Computed values

formula & method & remark & thermodynamic threshold (T = 0 K) [eV] \\
\hline
gas-phase dissociative ionization e⁻ + NMe → N + CH3⁺ + 2 e⁻ & ωB97M-V//ωB97X-D3(BJ) & not checked against measurements & 12.97 \\
gas-phase dissociative electron attachment e⁻ + GaMe2(OSiH3) → GaMe(OSiH3) + CH3⁻ & PBE0-D3(BJ)//ωB97X-D3(BJ) & not checked against measurements & 3.16 \\
the gas-phase dissociative ionization e⁻ + Rh(NMe2)2 → Rh(NMe2)⁺ + NMe2 + 2 e⁻ & PBE0-D3(BJ)//ωB97X-D3(BJ) & not checked against measurements; a ground state's spin is unsure & 9.27 \\
the gas-phase dissociative electron attachment e⁻ + GaH3(CO) → GaH2(CO)⁻ + H & CCSD(T)//ωB97X-D3(BJ) & not checked against measurements & 2.05 \\